With HSE06@PBE, we obtain for a (110)-oriented surface of antifluorite lithium sulfide (space group Fm-3m) (16.1 Å film) a calculated band gap of 4.47 eV.